Calculated properties

crystal & space group & case & method & remark & energy relative to the Cm order with 33% unlike pairs [meV/atom] \\
\hline
triclinic Mg₃HgZn₂S₆ & P1, no. 1 & P1 order with 47% unlike pairs & DFT (r2SCAN) & doubtful: it includes the strain energy of another functional's geometry & -0.474 \\
triclinic SiSbTe₃ & P1, no. 1 & - & vdW-DF-cx & doubtful: it includes the strain energy of another functional's geometry & 0.959 \\
monoclinic In₃NAsSb & Cm, no. 8 & Cm order with 56% unlike pairs & HSEsol & doubtful: it includes the strain energy of another functional's geometry & -49.83 \\